GeSi₂ (#156), Al atom occupying a Si lattice site (next to 4 Si), 1 in 16 | DFT-r2SCAN | substitutional energy: 0.87 eV
Ga₂AlAs₃ (#156), Fe atom occupying a Ga lattice site (site 1 of 2), 1 in 8 | DFT-r2SCAN | substitutional energy: 1.70 eV
ordered NaTa₀.₅Nb₀.₅O₃ (#225) | MACE-MPA-0 (machine-learned potential) | cell volume per atom: 12.8 Å³ per atom
SnSi₃CGe₃ (#38) | MACE-MPA-0 (machine-learned potential) | bulk elastic modulus: 68 GPa
H₂ZnO₂ (#164), two-dimensional crystal, 3 layers | PBEsol+D3(BJ)+U | IP: 4.01 eV
cubic inverse perovskite Ba₃NSb | DFT-PBE | cell volume per atom: 33.7 Å³ per atom
c-Si (001), 5.4 Å film, hydrogen-capped | DFT-r2SCAN (remark: doubtful: it includes the strain energy of another functional's geometry) | surface energy γ relative to the bulk crystal and gas-phase H₂: 0.520 J/m^2
MnReS₄ (#2), two-dimensional crystal, 2 layers | vdW-DF-C09 (remark: doubtful) | E_vac − E_CBM: 4.98 eV